Calculations on w-ZnO:Ca with Ca at 25% of cation sites ((0001) thin film under 0% biaxial strain, one quasirandom Zn$_{36}$Ca$_{12}$O$_{48}$ supercell) with r²SCAN+rVV10 (remark: not checked against measurements) yield a kt2 (electromechanical coupling) of 21.1 %.
With DFT-HSE06, we obtain for w-AlN:Sc with Sc at 16.7% of cation sites (0 GPa, Al$_{40}$Sc$_8$N$_{48}$ quasirandom supercell, single configuration) (remark: the same calculation in r2SCAN+rVV10 missed its lab check) a kt2 (electromechanical coupling) of 12.9 %.